DFT results

We ran DFT (r2SCAN) on Ti_Al substitutional defect at the coincidence-site interface of NiAl(110) and Ta-terminated WC-structured TaN(0001) (one solute atom per 1.51 nm², matched at 13:20 surface cells, rotated by 16.1°, TaN strained by 1.5% and -0.6%) (remark: not checked against measurements; an idealized interface, with no sites tried inside the TaN; the host has moments that may be an artifact; the conductor would break within itself first) and found that its E_FS^seg, bulk NiAl substitutional site to NiAl fracture surface (negative if bound) is -0.22 eV.